formula & symmetry & theory & formation energy [eV per atom] \\
\hline
Rb$_{2}$Mn$_{3}$Cl$_{12}$ & P$\bar{4}$ & PBE & -1.18 \\